compound & symmetry & case & functional & remark & result \\
\hline
titanium vanadium ruthenium germanide TiV₂Ru₅Ge₂ & R-3m & (0001) slab & RPBE & on the Ru side of (0001), nearest to V & dissociative adsorption barrier of gas-phase N₂ (RPBE) 0.22 eV; dissociation barrier of adsorbed N₂ (RPBE) 0.83 eV; RPBE energy of the N₂ dissociation transition state relative to the gas-phase molecule and clean surface 0.22 eV; E_ads(dissociated N₂, adjacent fragments, RPBE) -1.63 eV \\
0.8 µm of GaP, doped to 1e15 cm⁻³ & - & - & VASP (PBE) & an upper limit & log10 tunneling leakage at breakdown -20 A/cm² \\